Calculated properties

lanthanum silver copper germanide LaAgCuGe2 (I-4m2) | r²SCAN+D3(BJ)-ATM+SOC | density of states within about 0.2 eV of the Fermi energy 0.258 states/eV per atom
vanadium boride V3B2 (P4/mbm), scandium incorporated on the vanadium sublattice (12-fold site), 1 out of 18 | AM05 | density of states within about 0.4 eV of the Fermi energy 0.483 states/eV per atom